| formula | symmetry | theory | G [GPa] | Young's modulus E [GPa] |
|---|---|---|---|---|
| CaCu2Se2 | P-3m1 | DFT (r2SCAN) | 14 | 40 |
| SrTh3Bi4 | Cmmm | DFT (r2SCAN) | 32 | 81 |
| ZnTiNb2O8 | P2 | r2SCAN+rVV10 | 65 | 174 |
| CsRbSe3 | Cmc21 | r2SCAN+rVV10 | 9 | 23 |
| CaPt3Al2 | P6/mmm | DFT (r2SCAN) | 81 | 206 |
| alpha-zirconium monosilicide | Pnma | DFT (r2SCAN) | 99 | 243 |
| MgMnTi2O6 | R3 | r2SCAN+U | 83 | 215 |
| IrIn5 | I4/mcm | r2SCAN+rVV10 | 27.3 | 74 |
| LiCu3Si | Cmcm | DFT (r2SCAN) | 51 | 135 |
| Hf5Ge3 | P63/mcm | DFT (r2SCAN) | 82 | 206 |
| Mg9Si5 | P63/m | DFT (r2SCAN) | 43 | 104 |
| MgMnN2 | R-3m | DFT (r2SCAN) | 173 | 411 |